First-principles data

adsorbate-free W(110), recoil ejection of W from the surface, one recoil event of 11.18 eV, momentum normal to the surface and toward the vacuum, outermost W held to the surface by 10 W–W bonds, 0.85 nm² cell at 0 K | r²SCAN molecular dynamics | force pulling the W back (at 15.94 fs) 3.58 eV/Å | force pulling the W back (at 33.28 fs) 3.05 eV/Å | force pulling the W back (at 49.12 fs) 3.87 eV/Å | force pulling the W back (at 70.85 fs) 3.22 eV/Å | force pulling the W back (at 96.8 fs) 2.71 eV/Å | force pulling the W back (at 123.11 fs) 2.03 eV/Å